First-principles data

1. Ir(Me-amd)(CO)2 adsorbed on Ir(111) precovered with 6.2 CH3 per nm², 1.61 nm² cell, Me-amd: N,N'-dimethylacetamidinate: rev-vdW-DF2 net adsorbate charge (Bader partitioning of the electron density) 0.02 e, work function change upon adsorption, ΔΦ -0.65 eV, highest harmonic vibrational frequency of the adsorbate 3049 1/cm
2. heavily yttrium-doped GaN (P63mc, 6.25% of the gallium replaced, 2.7×10²¹ dopant atoms/cm³), periodic neutral impurities, r2SCAN lattice of the undoped host, spin-orbit coupling neglected: r²SCAN (remark: not checked against measurements) impurity potential seen by electrons 1.21 eV from EC at a crystal momentum transfer of 0.61 Å⁻¹ (rms matrix element × V_cell) 37 eV Å³
3. single antimony adatom on the clean (100) surface of germanium with a p(2×2) buckled-dimer reconstruction, unreacted adsorbed state: rev-vdW-DF2 (remark: the same calculation in r2SCAN+rVV10 missed its lab check; may include a change of the surface itself; the intact adatom is only metastable) adatom binding energy Eb, free-atom reference (positive = bound) 2.79 eV
4. initially clean monoclinic HfO2(-111) with 0.8 S per nm² substituted for O, recoil ejection of S from the surface, PKA: outermost S with 3 S–Hf bonds to the surface, direction: outward normal, cell: 1.31 nm², temperature: 0 K: r2SCAN molecular dynamics (remark: not checked against measurements) estimated outward translational energy of the desorbed S atom after a recoil of 8.819 eV 0.41 eV, estimated outward translational energy of the desorbed S atom after a recoil of 11.33 eV 3.00 eV
5. cubic yttrium oxide, Sb_Y defect, Y sublattice position coordinated by 6 O atoms, mean separation 2.28 Å, total spin magnetization 0 μB (charge state -2), 1 μB (charge state -3): HSE (remark: it has rearranged away from the named sites; one charge is never the lowest (negative U); one vibration describes it poorly; such values missed their lab check) SHR in charge state -2, from the geometry of charge state -3 96, 1D effective phonon energy ħΩ, charge -2, -2/-3 CCD 18 meV, 1D effective phonon energy ħΩ, charge -3, -2/-3 CCD 17 meV
6. β-silicon nitride (#176), Pd_Si defect, charge -2, spin 1, about Cs symmetry, nucleus: Si with 4 N at 1.64 to 1.77 Å, 2.95 Å from the atom with the most spin, mean of 2 alike: HSE (remark: the isotropic part lacks core polarization) ²⁹Si HFC Axx (principal value of smallest magnitude) -1.56 MHz, median-magnitude eigenvalue of A(²⁹Si) -2.51 MHz, largest-magnitude principal component of A(²⁹Si) -3.64 MHz
7. clean amorphous Al2O3 surface, surface Al atom (bonded to 3 O, and to Cl of the adsorbate; 0.3 Å below the adsorbate-free surface's top heavy atom) beside intact adsorbed SiH2Cl2, adsorbed at a surface density of 0.90 × 10¹⁴ per cm²: r2SCAN+rVV10 (remark: one small patch, and a learned potential made the glass; at best metastable, as a reacted form is lower) shortest Al-O bond distance 1.68 Å, largest bond length d(Al–O) 1.79 Å, length of the Al-Cl bond to the adsorbed species 2.48 Å
8. hydroxylated MgO(111) with 13.1 bridging OH/nm², plus 8.7 adsorbed HCl/nm², surface area of 0.92 nm² per cell: HSE06//r2SCAN+rVV10 (remark: a rebuilt layer, which a real surface needn't reach) change in vacuum level on surface modification, aligned to the potential in the slab interior 4.22 eV
9. quartz (silica) (#154), K_i-C_O pair, charge 0, spin 1/2, about C1 symmetry, nucleus: K with 8 O at 2.48 to 3.01 Å, part of the defect, 4.96 Å from the atom with the most spin: DD-PBE0 on HSE06 geometries (remark: the sign means little, as η is near 1) e²qQ/h of ³⁹K 4.45 MHz
10. bixbyite indium oxide (#206), O_i-Sn_In pair, S = 1/2 center of charge 0 and roughly C1 symmetry, on the In site coordinated by 6 O at 2.19 Å on average: r2SCAN on HSE06 geometries (remark: this charge is never the stable one) total spin population on the In atoms -0.01 electrons, total spin population on the O atoms 1.01 electrons, total spin population on the Sn atoms -0.01 electrons
11. aqueous SiF3-OSiH3 + H2O2 reaction (Si–O cleaved, etchant O–O bond preserved, SiO2 cluster model), with 3 extra explicit water molecules and 1 M etchant, via an associative route: LC-ωPBE-D3(BJ)/SMD//B3LYP-D4 (remark: this method missed its lab check) Gibbs free energy of the reactant complex relative to the separated reactants at 25 °C 33.8 kJ mol⁻¹, G(TS1) − G(separated reactants) for Si–O formation at 25 °C 40.1 kJ mol⁻¹, free-energy difference at 25 °C (first intermediate, an adduct, minus separated reactants) 16.3 kJ mol⁻¹, relative Gibbs energy of TS2 (hydrogen transfer, 25 °C, separated reactants as zero) 28.8 kJ mol⁻¹, ΔG(IM2) relative to isolated reactants (adduct, T = 25 °C) 19.9 kJ mol⁻¹, free energy of the third transition state (Si–O bond forming, hydrogen transfer) with respect to the isolated reactants at 25 °C 55.4 kJ mol⁻¹
12. amorphous In-Ga-Zn oxide (In:Ga:Zn = 2:1:2), O atom (bonded to 1 In and 3 Zn; 3.85 Å from the defect) at interstitial H (charge +1; as a hydroxyl; nearest metals Zn at 2.3 Å, Ga at 2.5 Å, Zn at 2.5 Å, In at 2.7 Å and Ga at 2.9 Å): r²SCAN (remark: such values missed their lab check; a learned potential made the glass) ¹⁷O quadrupole coupling C_Q (eQV_zz/h) 1.97 MHz, asymmetry ηQ of the quadrupole coupling tensor 0.45